{"compound": "orthorhombic CaTiInSi₂", "space_group": "Cmc2₁", "method": "r2SCAN", "total magnetic moment per atom [μ_B/atom]": 0.00}
{"compound": "Mg3CoAl2O8", "space_group": "C2/m", "method": "r²SCAN+U", "calculated Eg [eV]": 1.87}